{"compound": "a-SiO₂ functionalized with OH at 4.1 groups/nm²", "system": "Ta atom (bonded to 5 Cl, and to O of the surface) of intact adsorbed TaCl5, θ = 0.69 nm⁻²", "method": "PBEsol ΔSCF on r²SCAN+rVV10 geometries", "remark": "not checked against measurements; one small patch, and a learned potential made the glass; the surface is metastable, as it has a lower form; less sure for a transition metal in a compound", "Ta 4f7/2 BE shift from Ta with 5 bonded Cl neighbors in TaCl₅ vapor [eV]": -1.04}
{"compound": "layered hexagonal polymorph of AlN with its layers kept planar", "system": "in-plane lattice fixed to that of wurtzite (0001) at +3% biaxial strain", "method": "r²SCAN+rVV10", "average QTAIM atomic charge of Al [e]": 2.53, "average QTAIM atomic charge of N [e]": -2.53}
{"compound": "Ru(C₂H₅)(CO) adsorbed on the Ru (101̄5) facet", "method": "rev-vdW-DF2", "shortest adsorbate-surface Ru-Ru bond length [Å]": 2.52, "d(C_ads–Ru_surf), shortest [Å]": 1.95, "d(H_ads–Ru_surf), shortest [Å]": 1.98, "Ru–C bond length in the adsorbate [Å]": 2.15, "C–H bond length in the adsorbate [Å]": 1.16, "length of the C–C bond in the adsorbed state [Å]": 1.54}
{"compound": "Al-Sc compound Al₂Sc", "space_group": "#227", "system": "0.2 at.% Al-rich", "method": "PBEsol + transition-state theory with r²SCAN vibrations", "remark": "the same calculation in r2SCAN missed its lab check on diffusion in compounds; a lower path may exist", "local Arrhenius slope at 300 °C, as an activation energy, of the net-transport (not tracer) diffusivity of Sc [eV]": 2.06, "log10 of the mass-transport (non-tracer) diffusion coefficient of Sc in cm²/s at 100 °C": -31.6, "log10 of the mass-transport (non-tracer) diffusion coefficient of Sc in cm²/s at 300 °C": -21.9, "log10 of the mass-transport (non-tracer) diffusion coefficient of Sc in cm²/s at 400 °C": -19.2}
{"compound": "gaseous HfCl2", "system": "name: hafnium dichloride", "method": "ωB97M-V//ωB97X-D3(BJ)", "spin multiplicity of the ground state": 1}
{"compound": "InI3 adsorbed on bare Cu(111)", "system": "coverage 1.14 per nm², intact", "method": "r²SCAN+rVV10", "remark": "this method missed its lab check; partly dissociated, with a bond stretched by over 18%; counts from the monomer, though the vapour can be largely dimers; at best metastable, as a reacted form is lower in r2SCAN+rVV10", "adsorption energy (negative if bound) [eV]": -3.37}
{"compound": "electron-induced ion-pair dissociation of gaseous Ru(C₂H₄)(CO)₄ into C₂H₄⁺ and Ru(CO)₄⁻", "method": "ωB97M-V//ωB97X-D3(BJ)", "remark": "not checked against measurements", "minimum energy thermochemically required for the reaction at 0 K [eV]": 9.78}
{"compound": "amorphous mixed oxide of indium, gallium and zinc in the atomic proportions 1:3:2", "system": "O atom (bonded to 1 In, 1 Ga and 1 Zn at 1.83 to 2.20 Å), pristine structure from quench run 4", "method": "r2SCAN", "remark": "such values missed their lab check; a learned potential made the glass", "¹⁷O quadrupolar coupling constant C_Q [MHz]": 4.08, "electric-field-gradient (EFG) asymmetry η": 0.12}
{"compound": "Ca-Pt compound Ca₅Pt₃", "space_group": "#140", "system": "geometry optimized at the r²SCAN level", "method": "HSE06 + Boltzmann transport with a constant relaxation time", "remark": "the same calculation in r2SCAN missed its lab check on Hall coefficients for a constant mean free path", "weak-field ordinary Hall coefficient at 295 K with the magnetic field along the a axis [×10⁻¹⁰ m³/C]": 1.92, "initial slope dρ_H/dB of the ordinary Hall resistivity at 295 K for B ∥ c (negative if electron-like) [×10⁻¹⁰ m³/C]": -2.51, "orientationally averaged weak-field ordinary Hall coefficient at 295 K [×10⁻¹⁰ m³/C]": 0.439}
{"compound": "gas-phase dissociative electron attachment e⁻ + Te(NMe2)(OH) → Te(OH)⁻ + NMe2", "method": "r²SCAN-D4//ωB97X-D3(BJ)", "remark": "not checked against measurements", "minimum energy thermochemically required for the reaction at 0 K [eV]": 0.04}
{"compound": "BaZnGe (barium zinc germanide)", "space_group": "#194", "system": "geometry optimized at the r²SCAN level", "method": "LAK", "ballistic conductance per unit area across the (0001) plane [×10¹⁵ S/m²]": 0.0579, "ballistic conductance per unit area across the (101̄0) plane [×10¹⁵ S/m²]": 0.103, "ballistic conductance per unit area across the (112̄0) plane [×10¹⁵ S/m²]": 0.103, "ballistic conductance per unit area across the (101̄1) plane [×10¹⁵ S/m²]": 0.0990}
{"compound": "gas-phase dissociative ionization e⁻ + MoCl4(PMe3)2 → MoCl4(PMe3)⁺ + PMe3 + 2 e⁻", "method": "ωB97M-V//ωB97X-D3(BJ)", "remark": "not checked against measurements", "minimum energy thermochemically required for the reaction at 0 K [eV]": 9.51}
{"compound": "first transition state in the aqueous cleavage of the Si-O bond of Si(OH)3-OGe(OH)3 (a cluster model of SiGe's oxide) by acid hydrolysis with H3O⁺", "system": "3 further explicit waters, etchant at 1 mol/L, associative path; at this point: Si-O forms and H transfer", "method": "B3LYP-D4/C-PCM", "r(Si–O_leaving) [Å]": 1.793, "imaginary frequency (absolute value) [1/cm]": 386, "interatomic distance r(Si-O) for the developing bond [Å]": 2.016, "attack angle relative to the bond to the leaving group [degrees]": 178}
{"compound": "gas-phase adduct of GaF₃ with SiH₂Cl₂ preceding the silylation step that forms Ga(SiHCl₂)F₂ and HF", "system": "S = 0", "method": "ωB97X-D3(BJ)", "entropy relative to the separated reactants at 298 K and 1 bar [J/(mol K)]": -145.8, "r(Ga–Cl) for the extra bond linking the two reactants [Å]": 2.42, "bond order (Mayer) of the additional Ga···Cl bonding interaction between the reactants": 0.41, "Hirshfeld fragment charge (first reactant) [e]": -0.23}
{"compound": "gaseous NiOF⁺", "system": "quintet, cation of: fluorooxonickel", "method": "PBE0-D3(BJ)//ωB97X-D3(BJ)", "remark": "the triplet is spin-contaminated, so the true gap may differ much; a ground state's spin is unsure", "triplet–quintet electronic energy gap, E(triplet) − E(quintet) [eV]": 0.46}
{"compound": "second intermediate in the aqueous cleavage of the Ga-O bond of Ga(OH)2(H2O)-OIn(OH)2(H2O) (a cluster model of an oxide of In, Ga, Zn or Sn, such as IGZO or ITO) by oxalic acid", "system": "3 further explicit waters, etchant at 1 mol/L, a path on which the metal first binds the new group; at this point: with the bond whole and a new group other than water on the metal", "method": "B3LYP-D4/C-PCM", "r(Ga–O_leaving) [Å]": 2.177}
{"compound": "ZnInGaO₄ (zinc indium gallium oxide)", "space_group": "#160", "system": "tin atom occupying an indium lattice site, ordered host, defect in charge state +1", "method": "r2SCAN", "Sn–O distance to the 6 nearest O neighbors [Å]": 2.10, "stretching force constant between tin and each of its 6 nearest oxygen atoms [eV/Å²]": 6.3}
{"compound": "anatase TiO₂", "space_group": "#141", "system": "yttrium atom occupying a titanium lattice site, charge +1, spin 1, about D2d symmetry, nucleus: Ti with 6 O at 1.83 to 2.14 Å, 2.14 Å from the atom with the most spin, mean of 4 alike", "method": "r²SCAN on HSE06 geometries", "remark": "a lower, rearranged state exists", "⁴⁷Ti QCC [MHz]": 28.1, "integrated spin magnetization in the atom's Voronoi volume [electrons]": -0.021}
{"compound": "In-Zn-O in the amorphous phase (In:Zn at. ratio 1:1)", "system": "O atom (neighbours In at 2.06 Å (which has 5 O), In at 2.14 Å (5 O), In at 2.19 Å (6 O); 3.16 Å from the defect) at an O vacancy (charge 0; the missing O was bonded to 3 In and 1 Zn; nearest metals In at 2.0 Å, In at 2.4 Å, Zn at 2.6 Å, In at 2.8 Å and Zn at 3.4 Å)", "method": "HSE06 ΔSCF on r²SCAN geometries", "remark": "not checked against measurements; a learned potential made the glass", "O 1s chemical shift in binding energy, referenced to the average of all O sites in the defect-free film [eV]": -0.45}
{"compound": "HCOOH(a) → HCOO(a) + H(a) on the Mo(110) surface with a preadsorbed oxygen density of 6.2 atoms/nm²", "system": "A = 1.12 nm²", "method": "harmonic transition-state theory on rev-vdW-DF2", "remark": "this method missed its lab check on clean surfaces' barriers; the barrier may be too high, as the path starts above the reactants' lowest state; any barrier to entering the layer is left out", "common logarithm of the reaction probability per surface collision from the gas phase at 300 °C, layer blocking not included": 0.0}
{"compound": "Al", "space_group": "#225", "system": "cleavage fracture on a (111) plane decorated with Nb_Al substitutional defects, 1 Nb per 4 primitive in-plane unit cells (planar density 3.63 × 10¹⁴ cm⁻²), electrically neutral cell, fracture plane between layers initially 2.30 Å apart", "method": "PBEsol on rescaled r²SCAN geometries", "remark": "the same calculation in r2SCAN missed its lab check", "relaxed ΔW_sep per Nb atom (bulk-to-surface E_seg, negative if embrittling) [eV]": 0.45, "change in relaxed work of separation ΔW_sep/W_sep,0 relative to the pure crystal [%]": 13.2}
{"compound": "elementary step cyclo[CCHCHCHCHCH]* → cyclo[CCCHCHCHCH]* + H* on the Rh(111) surface", "method": "r²SCAN+rVV10//rev-vdW-DF2", "remark": "the same calculation in rev-vdW-DF2 missed its lab check; the slab's lower magnetic state isn't used", "intrinsic activation energy of the surface step, from the adsorbed reactant [eV]": 1.14}
{"compound": "tetragonal (P42/nmc) HfO2 with Al on 6.25% of the cation sites and compensating vacancies on 1.56% of the O sites, with the dopants filling adjacent cation planes in turn, normal to the polar phase's c axis", "system": "stress-free, Hf30Al2O63 cell", "method": "r²SCAN+rVV10", "remark": "this method missed its lab check; the tetragonal cell is distorted, and is tetragonal only on average", "mean strain-clamped static permittivity, electronic plus ionic": 26.5, "smallest principal static relative permittivity, strain-clamped": 19.0, "intermediate principal value of the clamped static dielectric tensor": 29.8, "largest principal low-frequency dielectric constant, clamped (fixed strain)": 30.8}
{"compound": "oxygen vacancy with 2 incorporated fluorine atoms near the interface of amorphous SiO₂ on amorphous InGaZnO₄", "system": "distance from interface 1 into the amorphous SiO₂: 1.6 Å", "method": "HISS", "remark": "one site in one model; not checked against measurements", "energy released on binding 2 free F atoms at constant charge 0 [eV]": 10.34, "energy required to remove 2 F as free atoms, with E_F at the VBM of amorphous InGaZnO₄ [eV]": 2.77, "total detachment energy of 2 F to free atoms, Fermi level at midgap of amorphous InGaZnO₄ [eV]": 6.32, "−ΔE for the capture of 2 free F atoms, E_F at the CBM of a-InGaZnO₄ [eV]": 9.87}
{"compound": "CoSi₂ (cobalt silicide)", "space_group": "#225", "system": "free-standing (110) nanofilm (thickness 0.75 nm), slab of 4 atomic layers, ordered H adlayer (5 atoms/nm²) on the top surface", "method": "RPBE on rescaled r²SCAN geometries", "Fermi-level DOS normalized per conductor atom [states/(eV atom)]": 0.607}
{"compound": "dication [Fe(H₂NSO₃)(H₂O)₅]²⁺ in water", "system": "octahedral, sextet, ligand bound by 1 sulfuryl O; ligand, in any protonation state: sulfamate", "method": "B3LYP-D4/C-PCM with 12 explicit outer waters", "mean bond length from Fe to the ligand's sulfuryl O [Å]": 2.020, "mean Fe–O(water) bond distance [Å]": 2.045, "total number of HBs donated to the outer solvating waters": 10, "total number of HBs accepted from the outer solvating waters": 3}
{"compound": "reaction of H₃O⁺(aq) with the SiCN model cluster Si(NH₂)₃-NHSi(CH₃)₃ that hydrolyzes the Si–N bond", "system": "3 additional explicit H₂O, etchant at 1 mol L⁻¹, associative reaction path", "method": "ωB97M-V/SMD//B3LYP-D4", "remark": "this method missed its lab check; in ωB97M-V/SMD it lies below a neighboring minimum, so is no barrier from that side", "fourth transition-state free energy with respect to infinitely separated reactants (hydrogen transfer, 25 °C) [kJ/mol]": -38.2}
{"compound": "hcp-Hf symmetric tilt GB, GB plane (112̄1), tilt axis [11̄00]", "method": "RPBE", "remark": "not checked against measurements", "W_sep [J m-2]": 3.23}
{"compound": "gas-phase abstraction pathway from MoO₂Br₂ + CH₃ to MoO₂Br + CH₃Br", "method": "ωB97X-D3(BJ)", "distance between the Mo and Br atoms of the reacting bond in the first reactant [Å]": 2.38, "MBO(Mo–Br) for the reacting bond in the first reactant": 1.03, "Hirshfeld atomic charge on molybdenum in reactant 1 [e]": 0.83}
{"compound": "gas-phase dissociation ZnMe(OH)⁻ → Zn(OH)⁻ + CH3", "method": "ωB97M-V//ωB97X-D3(BJ)", "remark": "not checked against measurements; more diffuse functions might bind the anion more; the ion is at best metastable", "energy of dissociation at 0 K [eV]": 1.44}
{"compound": "4H-SiC(112̄0) with hydrogen surface termination", "system": "neutral Ge atom on Si's site, simulation cell of area 1.07 nm²", "method": "r²SCAN+rVV10", "remark": "its k-points omit Γ, so the gap may be too wide", "highest occupied level of the slab (with Ge in the third atomic layer, relative to vacuum) [eV]": -5.45, "lowest unoccupied level of the slab (with Ge in the third atomic layer, relative to vacuum) [eV]": -1.92, "highest occupied level of the slab (with Ge in the fourth atomic layer, relative to vacuum) [eV]": -5.44, "lowest unoccupied level of the slab (with Ge in the fourth atomic layer, relative to vacuum) [eV]": -1.90}
{"compound": "amorphous mixed oxide of indium, gallium and zinc in the atomic proportions 5:1:3", "system": "O atom (bonded to 2 In, 1 Ga and 1 Zn; 2.76 Å from the defect) at an O vacancy (charge +2; the missing O was bonded to 2 In and 1 Zn; nearest metals Zn at 2.2 Å, In at 2.3 Å, In at 2.7 Å, Zn at 3.2 Å and In at 3.3 Å)", "method": "LAK on r²SCAN geometries", "remark": "such values missed their lab check; a learned potential made the glass", "¹⁷O quadrupolar coupling constant C_Q [MHz]": -1.73}